With r²SCAN+rVV10, we obtain for Gd3NSe3 (#62) an average volume per atom of 23.5 Å^3/atom.
Calculations on Sc6Hf2N7 (P-1) with r2SCAN yield a volumetric mass density of 6.55 g/cm3, an energy above the lowest-energy combination of other phases of 19 meV per atom, a cohesive energy Ec of 6.73 eV per atom and a DOS at EF of 0.21 per eV per atom.
Calculations on the (310) surface of Ti2Ir3Ga (C2/m) with PBEsol yield a γ_surf of 2.05 J m-2.
With HSE06, we obtain for RhAsSe (#148) a calculated energy gap of 0.65 eV.
Calculations on ScCo2 (P63/mmc) with r2SCAN yield a magnetization M of 0.81 μB per atom.
With r2SCAN, we obtain for cubic Ca2Si a bulk elastic modulus of 39 GPa.
With r2SCAN, we obtain for a (101)-oriented surface of BaSiTeSe2 (#62) a γ_surf of 0.32 J m-2.
With r²SCAN+rVV10, we obtain for a (310)-oriented surface of KLi2SbTe4 (#121) a γ_surf of 0.35 J m-2.
With r²SCAN+rVV10, we obtain for a (120)-oriented surface of NaWS3 (#2) a γ_surf of 0.31 J m-2.
With r²SCAN+rVV10, we obtain for a (100)-oriented surface of YHfZrO5Cl (#14) an ionisation energy of 6.70 eV.
With HSE06, we obtain for Al2Te3 (Cc) (carriers: holes) a HSE06 hole effective mass along the lightest direction of 0.26 m₀, a largest principal hole effective mass (HSE06) of 2.16 m₀, an assured DOS mass md* for holes from HSE06 of 0.65 m₀, a p-type Fermi surface complexity factor calculated with the HSE06 hybrid functional of 1.3, an assured valence-band Fermi surface complexity factor Nv*K* from HSE06 of 1.3 and a smallest HSE06-calculated vertical energy distance from the hole band to the next band near the VB edge of 0.18 eV.
With PBEsol, we obtain for jervisite (NaScSi2O6) a shear modulus G of 59 GPa and an elastic modulus (E) of 149 GPa.
Calculations on Sr3SnO (#194) with HSE06 yield a calculated minimum direct band gap of 1.33 eV and a calculated band gap in the presence of spin-orbit coupling of 1.12 eV.
With r2SCAN, we obtain for TiTaMo (Cm) a bulk elastic modulus of 176 GPa.
With r2SCAN, we obtain for the (001) surface of Ti3Re2In2 (I4/mmm) a work function of 3.72 eV.
With r2SCAN, we obtain for CoNiBeSi (#4) a magnetization M of 0.26 μB per atom.
Calculations on Zn2SnSiAs4 (#82) with G0W0 with spin-orbit coupling yield a calculated energy gap of 1.31 eV.
Calculations on the (010) surface of Rb2MoO4 (Pnma) with PBEsol yield a γ_surf of 0.22 J m-2.
With PBEsol, we obtain for a (10-13)-oriented surface of Zr2Co3Ga (#194) (no spin) a γ_surf of 2.25 J m-2.
Calculations on Ni7CuSi16 (#225) with r2SCAN yield a magnetization M of 0.00 μB per atom.
With r2SCAN, we obtain for Fe6Ge2P (#189) a volumetric mass density of 7.88 g/cm3, an energy above the lowest-energy combination of other phases of 48 meV per atom, a cohesive energy Ec of 4.46 eV per atom and a DOS at EF of 0.50 per eV per atom.
Calculations on the (21-31) surface of breithauptite (NiSb) (P63/mmc) (no spin) with PBEsol yield a work function of 4.58 eV.
With r2SCAN, we obtain for K2Ba3Mg2H12 (#166) a calculated energy gap of 2.02 eV.
Calculations on Cu12Sb3AsS16 (#38) with r2SCAN yield a shear modulus G of 31 GPa and an elastic modulus (E) of 82 GPa.
Calculations on a (0001)-oriented surface of ZrPd3 (#194) with r2SCAN yield a work function of 4.64 eV.
With r2SCAN, we obtain for RhIr2 (#71) a magnetization M of 0.00 μB per atom.
Calculations on Cs3BS3 (#14) with G0W0@r²SCAN yield a calculated fundamental band gap from G₀W₀ of 4.57 eV.
With r2SCAN, we obtain for GaZr4Sn3Te2Se2 (P21/m) a magnetization M of 0.00 μB per atom.
Calculations on NiRh3O8 (P2) with r2SCAN yield an average volume per atom of 9.9 Å^3/atom.
Calculations on Hf3Cu3Sn3Sb (#161) with r²SCAN+rVV10 yield a bulk elastic modulus of 121 GPa.
With r²SCAN+rVV10, we obtain for the (12-1) surface of Sr16Ge3As2Te7 (P1) (remark: may be polar) a γ_surf of 0.70 J m-2.
With r²SCAN0, we obtain for LiSr15(O2)16 (P1) an average volume per atom of 14.1 Å^3/atom.